Calculated properties

CoGeNiSi (100) surface [P2_1], 13.7 Å thick by GGA-PBE => density of states within about 0.2 eV of the Fermi level 0.547 states/eV per atom
Ag2Li (0001) surface [P-3m1], 13.7 Å thick by WC+SOC => density of states within about 0.2 eV of the Fermi level 0.294 states/eV per atom
orthorhombic GeNi (010) surface [Pnma], 3.5 Å thick by GGA-PBE => work function 4.83 eV
Mg8SiGe3 [Pm-3m] by PET-MAD-S 1.6 (machine-learned potential) => volume 21.4 Å³/atom
AlN4Y3 [P-43m], neutral vacant N site, 32 atoms/cell by GGA-PBE (remark: doubtful) => net spin moment of the cell 0.333 μB, largest spin moment on one atom 0.108 μB
CGe2Sn2 [Cm] by PET-MAD-S 1.6 (machine-learned potential) => formation energy 0.51 eV/atom
Si2N2O [Cmc21] by GGA-PBEsol => theoretical band gap 4.76 eV
Y2Se3 [R-3m], sheet, 3 layers by r²SCAN => electron affinity 4.75 eV
Se3W [P4/ncc] by PBE+D3(BJ) => lattice constant a 6.202 Å, lattice constant c 11.61 Å, density 6.257 g/cm³, mean distance to the nearest neighbour 2.355 Å, mean distance from W to its 5 nearest neighbours 2.417 Å
ordered Mg0.5Zn0.5Te (11-20) surface [P3m1], 8.9 Å thick by GGA-PBE => mean distance to the nearest neighbour 2.679 Å, distance between the film's outermost nuclei 7.398 Å, shortest distance between two atoms 2.600 Å
ordered Ba0.2Sr0.8 [R-3m], neutral vacant Sr site (next to 3 Ba and 9 Sr), 35-atom host supercell, Sr-rich regime by optB88-vdW (remark: doubtful: it includes the strain energy of another functional's geometry) => formation energy 1.72 eV
TaWN2 [P-6m2], P substituting for N, 1 in 18 by GGA-PBEsol => substitution energy 2.11 eV
ScGa2AlO6 [R3], Mg substituting for Sc, 1 in 4 by GGA-PBE => net spin moment of the cell 0.964 μB, largest spin moment on one atom 0.056 μB
AlAsIn2P2 (11-20) surface [P3m1], 4.2 Å thick by LDA (remark: doubtful: it includes the strain energy of another functional's geometry) => surface energy 0.62 J/m2
NiO6P2 [P-31m], neutral vacant O site, 27 atoms/cell by GGA-PBEsol (remark: not the ground state) => theoretical widest gap near the Fermi level 1.311 eV, theoretical gap between filled and empty levels 0.246 eV
Hg2MgS2Se [I-4m2], (100) surface, 8.4 Å film by PW91 (remark: doubtful: it includes the strain energy of another functional's geometry) => surface energy 0.25 J/m2
M'-YTaO4 [P2/c], (010) surface, 11.1 Å film by PBE0@PBE => ionization energy 9.17 eV
tetragonal PtS (101) surface, 6.0 Å thick by GGA-PBE (remark: doubtful: it includes the strain energy of another functional's geometry) => surface energy 0.80 J/m2
RhCo [P-6m2] by GGA-PBEsol => lattice constant a 2.619 Å, lattice constant c 4.135 Å
AlLiO2 [P4_12_12], neutral vacant Al site, 32 atoms/cell by r²SCAN => net spin moment of the cell 3 μB, largest spin moment on one atom 0.583 μB
BiSbTe3 [R3m], isolated sheet, 1 layer thick by LDA => electron affinity 4.53 eV
W4S3Te5 [Pm] by r2SCAN+D3(BJ) => density of states within about 0.4 eV of the Fermi level 0.229 states/eV per atom
AsCdClMg (11-20) surface [P3m1], 4.4 Å thick by HSE => theoretical band gap 2.14 eV
ordered Sn0.25Si0.25Ge0.5 [Pm] by PET-MAD-S 1.6 (machine-learned potential) => volume 25.0 Å³/atom